When C4H9NO2Se (#2) (+1% strain applied along the [010] axis) is calculated with r2SCAN+D3(BJ), the longest distance from Se to its first shell of neighbours is 1.468 Å and the mean transverse strain is -0.246 %.
We ran PBEsol on Cr3Rh13 (Amm2) (at 4 GPa) and found that its lattice constant a is 7.430 Å, its lattice constant b is 7.445 Å, its lattice constant c is 7.505 Å, its density is 11.95 g/cm³, its mean distance to the nearest neighbour is 2.570 Å and its shortest distance from Rh to its first shell of neighbours is 2.531 Å.
We ran r²SCAN on CuCs2AsCl6 (#225) and found that its bulk modulus is 37 GPa.
We ran LDA on GaAl3S4F4 (#156) and found that its energy of formation is -2.03 eV per atom.
When C4OS5 (#7) (P = 8 GPa) is calculated with LDA, the calculated smallest direct gap is 1.237 eV.
When MnN2Se2 (P-3m1) (-3% biaxial strain in the (0001) plane) is calculated with r2SCAN+rVV10, the density of states within about 0.2 eV of the Fermi level is 0.190 states/eV per atom, the spin polarisation near the Fermi level is 72.89 %, the largest spin moment on one atom is 3.258 μB, the energy relative to the unstrained cell is 9.610 meV/atom and the mean in-plane stress, positive in tension is -2.312 GPa.
We ran HSE06 on Hf4BO3 (#221) and found that its density of states within about 0.2 eV of the Fermi level is 0.334 states/eV per atom.
We ran TASK on In2MoSbO8 (#65) and found that its largest spin moment on one atom is 0.955 μB.
When Pd8MoV (#83) is calculated with PBEsol, the bulk modulus is 225 GPa.
We ran PBEsol on Al6NP4As (#156) (P = 4 GPa) and found that its calculated band gap is 0.18 eV.
We ran rVV10 on C4H10Br2CuN10 (P-1) and found that its lowest optical phonon at the zone centre (negative if imaginary) is 54.67 cm⁻¹.
When C4H10N2O4 (#56) ((010) biaxial strain, ε = +2%) is calculated with r2SCAN+D3(BJ), the longest distance from O to its first shell of neighbours is 1.266 Å and the strain normal to the (010) plane is -1.536 %.
When NbHf3N (#221) is calculated with PBEsol, the bulk modulus is 177 GPa.
When Al2PAs (#166) (at the lattice parameters of Ga2PAs) is calculated with optB88-vdW, the calculated band gap is 0.40 eV.
When L10 AuCu (P4/mmm) (-3% biaxial strain in the (100) plane) is calculated with HLE17, the calculated band gap is 0.00 eV.
We ran rVV10 on C3Cl6 (#2) (remark: doubtful) and found that its hole mass (harmonic mean over directions) is 3.853 m_e.